First-principles data

| crystal | symmetry | case | theory | remark | result |
|---|---|---|---|---|---|
| gaseous Ru(OAc)2 | - | - | PBE0-D3(BJ) | - | broken-symmetry (BS) singlet energy referenced to the triplet 35.3 kJ mol⁻¹ |
| the gas-phase dissociative ionization e⁻ + InCl2(AsH3) → InCl2 + AsH3⁺ + 2 e⁻ | - | - | B2GP-PLYP-D3(BJ)//ωB97X-D3(BJ) | not checked against measurements | thermochemical threshold Eth(0 K) 10.07 eV |
| the aqueous cleavage of the Si-Ge bond of SiH2(GeH3)-GeH3 (a cluster model of SiGe) by H2F3⁻ | - | 3 further explicit waters, etchant at 1 mol/L, associative path | B3LYP-D4/C-PCM | this method missed its lab check; ωB97M-V's barriers for Ge and SiGe are far above those from measured etch rates | free energy rise between the two structures that determine the ωB97M-V barrier (25 °C) 105.1 kJ mol⁻¹ |
| an isolated pair of neutral Ne and In atoms | - | lowest electronic state found, head-on collision, by centre-of-mass energy | scalar-relativistic LDA | not checked against measurements | internuclear separation at closest approach for E = 1000 eV 0.4944 Å; internuclear separation at closest approach for E = 3000 eV 0.3253 Å |
| alpha-quartz silicon dioxide | - | phosphorus at the oxygen position | G0W0 from r²SCAN + r²SCAN relaxation energies | an unsure finite-size correction; the host's gap may be too narrow; not converged with the cell's size; not checked against measurements | transition level ε(3+/2+) measured from the VBM 2.06 eV |
| adsorbate reaction HF* + O* ⟶ OH* + F* on the (111) surface of rhodium | - | - | optB88-vdW//rev-vdW-DF2 | the same calculation in rev-vdW-DF2 missed its lab check; a lower minimum lies just before the saddle | reaction barrier referenced to the separately adsorbed reactants 0.05 eV |
| atomic B adlayer on Ir(111) | - | lateral cell area: 1.03 nm² | r²SCAN+rVV10//rev-vdW-DF2 | the surface itself rearranges | E_form per adsorbate (mean, 13.6 nm⁻², reference states BH3(g), H2(g)) -1.30 eV; E_form per adsorbate (mean, 15.5 nm⁻², reference states BH3(g), H2(g)) -1.29 eV; E_form per adsorbate (mean, 17.4 nm⁻², reference states BH3(g), H2(g)) -1.28 eV; E_form per adsorbate (mean, 21.3 nm⁻², reference states BH3(g), H2(g)) -1.22 eV |
| SiMe3Cl adsorbed on hydroxylated β-Ga2O3(010), with 5.8 terminal OH and 5.8 bridging OH per nm² | - | coverage 0.73 per nm², reacted: split into SiC3H9 (on O) and Cl (on Ga), 1 Si-Cl bond opened | HSE06-D3//r²SCAN+rVV10 | not checked against measurements; other products may be lower | reactive adsorption energy E_ads vs. gas-phase adsorbate (more negative = stronger binding) -1.77 eV |
| interstitial O in amorphous Ga-Zn oxide (Ga:Zn = 1:2) | - | at a site where it rests at charge 0 as a peroxide ion, with O bonded to Zn at 1.97 Å, Ga at 2.21 Å, Zn at 2.24 Å, and O bonded to Zn at 1.93 Å, Zn at 2.00 Å, Fermi level at the conduction band minimum, against ½O2 | DD-PBE0 | a learned potential made the glass; not checked against measurements, and a related check on crystals missed; a single hole may be bound too weakly; one site in one model | energy required to form the defect in charge state -1 -0.26 eV |
| cubic BAs | F-43m | N on As's site, charge -1, 1 unpaired electron, N relaxed off the site, no free-carrier scattering | r²SCAN + T-matrix and Boltzmann transport | this method missed its lab check on dopants that give free carriers; leaves out scattering by the defect's spin or reorientation | lattice thermal conductivity κL (300 K, 1e17 defects/cm³) 1420 W/m-K; lattice component of the thermal conductivity at 300 K with 1 × 10¹⁸ defects per cm³ 1200 W/m-K; lattice thermal conductivity (LTC) with 1 × 10^19 defects/cm^3 at T = 300 K 528 W/m-K; lattice thermal conductivity (LTC) with 1 × 10^20 defects/cm^3 at T = 300 K 142 W/m-K; κ_lat(300 K) at a defect concentration of 1×10²¹ cm⁻³ 48.3 W/m-K |
| CF4 adsorbed on a bare Si0.5Ge0.5(100) slab, p(2×2), dimers buckled | - | associative (non-dissociative) adsorption at 0.82 nm⁻² | ωB97M-V//r²SCAN+rVV10 | the same calculation in r2SCAN+rVV10 missed its lab check; one random arrangement of the alloy | Ead (negative values indicate attraction to the surface) -0.25 eV |
| dissociative ionization of gas-phase CHF=CF by electron impact to give F⁺ + CHFC + 2e⁻ | - | parent molecule: 1,2-difluorovinyl radical | B2GP-PLYP-D3(BJ)//ωB97X-D3(BJ) | not checked against measurements | thermochemical threshold Eth(0 K) 21.73 eV |
| gas-phase dissociative electron attachment e⁻ + Br2 → Br⁻ + Br | - | parent molecule: bromine | ωB97M-V//ωB97X-D3(BJ) | not checked against measurements | thermochemical threshold Eth(0 K) -1.44 eV |
| reactant complex of the gas-phase reaction Si(CH3)3(N(CH3)2) + cyclo[OSiH2OSiH2] → Si(CH3)3(OSiH2OSiH2N(CH3)2) | - | singlet; second reactant: a molecular model of a siloxane ring of two Si; surface modeled: silica | PBE0-D3(BJ)//ωB97X-D3(BJ) | not checked against measurements | relative enthalpy ΔH at 298 K (isolated reactants taken as zero) -54.3 kJ mol⁻¹ |
| the gas-phase dissociation AsH(tBu) → As(tBu) + H | - | - | B2GP-PLYP-D3(BJ)//ωB97X-D3(BJ) | not checked against measurements | BDE at 0 K 2.84 eV |
| gaseous PHF⁻ | - | singlet, anion of: fluorohydridophosphorus | ωB97X-D3(BJ) | - | zero-point energy correction 0.238 eV |
| a-HfO2 functionalized with OH at 6.7 groups/nm² | - | C atom (in C4H10Al; bonded to 2 H, C and Al; one of 2 alike) of the adsorbed product of the step O-H* + AlEt3 → O-AlEt2* + C2H6, 0.84 nm⁻² coverage | r²SCAN ΔSCF on r²SCAN+rVV10 geometries | its lab check passed, but had no case like this; one small patch, and a learned potential made the glass; the product may have lower forms | C 1s core ionization energy (relative to the vacuum level of the surface with no adsorbate, calibrated using one experimental peak) 287.54 eV |
| p(2×1)-O/Mo(110) (0.5 ML, threefold hollow) | - | O atom (bonded to S) of intact adsorbed MeSO3H, 0.89 nm⁻² coverage | PBEsol ΔSCF on r²SCAN+rVV10 geometries | not checked against measurements; at best metastable, as a reacted form is lower | core-level O 1s binding-energy shift (relative to O bonded to S in gaseous MeSO3H, after adding the adsorbate-free surface's work function) -1.10 eV |
| lanthanum–germanium co-doped tetragonal Hf0.5Zr0.5O2 (P42/nmc), on 6.25% and 3.12% of cation sites respectively, with 1.56% of O sites vacant as compensation | - | zero pressure, one Zr15Hf14La2GeO63 SQS | r²SCAN | the same calculation in r2SCAN+rVV10 missed its lab check | energy referenced to the polar Pca21 structure -10.1 meV per formula unit |
| NO adlayer/HfSi(210) (Si-terminated, b < c < a) | - | lateral cell area: 1.07 nm² | rev-vdW-DF2 | the surface itself rearranges; at best metastable in rev-vdW-DF2 | surface work function at 9.4 adsorbates/nm² 6.22 eV; mean atoms-in-molecules (Bader) net charge per adsorbate at 9.4 per square nanometre -1.77 e; surface work function at 10.3 adsorbates/nm² 6.25 eV; mean atoms-in-molecules (Bader) net charge per adsorbate at 10.3 per square nanometre -1.67 e |
| amorphous Al2O3 with 7.2 OH per nm² | - | MoO2Cl2 adsorbed on a full inhibitor layer of acetic acid (bound by AcOH + OH* → C2H3O2* + H2O; 5.4 per nm²), less one molecule per cell,, 1.11 nm² cell | optB88-vdW//r²SCAN+rVV10 | not checked against measurements; one patch of a glass that a learned potential made; the reference layer relaxed to a lower form; the slab has a lower form | E_ads of the molecule (negative = bound) -1.13 eV |
| a free-standing (111) film of 5 cation layers cut from polar orthorhombic (Pca21) Hf0.5Zr0.5O2 | - | polar axis c, Hf and Zr in alternate planes, with 1 HF taken up on each face per 45 Å² cell | one-shot HSE06 on r²SCAN+rVV10 orbitals and geometries | not checked against measurements; sensitive to the arrangement of H; the k-mesh can miss a band edge | ionisation energy EI on the P+ side 6.97 eV; VBM depth below the vacuum level of the negative polar face 8.47 eV; electron affinity (EA) on the face with positive polarisation charge 2.50 eV; P− surface electron affinity 4.00 eV; calculated energy band gap (counting any surface states) 4.48 eV |
| amorphous In-Ga-Zn-O (In:Ga:Zn = 4:2:3) | - | mean spectrum of 8 random O atoms, non-defective cell, melt-quench realization 1, spectrum broadened by 1 eV, photon energies calibrated using the experimental ZnO peak | r²SCAN with half a core hole | such values missed their lab check; a learned potential made the glass | photon energy at which the O K-edge absorption cross section first reaches 0.25 Mb 531.58 eV; center of gravity of the O K-edge absorption from 528 to 548 eV 538.75 eV; X-ray absorption peak energy Ep (O K edge, 1st of 2 peaks) 533.9 eV; O K-edge XAS peak position (peak 2 of 2) 538.5 eV |
| the gas-phase ion-pair formation e⁻ + Hf(tBu)Cl3 → Hf(tBu)Cl2⁺ (rearranged) + Cl⁻ + e⁻ | - | - | r²SCAN-D4//ωB97X-D3(BJ) | not checked against measurements | thermochemical threshold Eth(0 K) 8.32 eV |